Computed values

crystal	symmetry	case	theory	remark	result
Sc6HfZrO12	Pm, No. 6	-	PBEsol	-	aggregate compressional wave velocity VP 7.640 km/s; transverse acoustic velocity vT in polycrystalline form 4.102 km/s; Debye characteristic temperature from elastic data 616.0 K
MgSn3O4	-	neutral Sn vacancy (site 1 of 2) in a sheet, 32-atom cell	r²SCAN	doubtful	electron affinity χ 4.4 eV